## α-gallium nitride, Mg-Zn pair (Mg(Ga)–Zn(Ga)), net charge 0, S = 1 spin state, roughly Cs-symmetric
DD-PBE0 on HSE06 geometries results
remark: probably depends on the cell's size
total net spin on gallium atoms: -0.07 electrons
total net spin on magnesium atoms: 0.01 electrons
total net spin on nitrogen atoms: 2.00 electrons
total net spin on zinc atoms: 0.06 electrons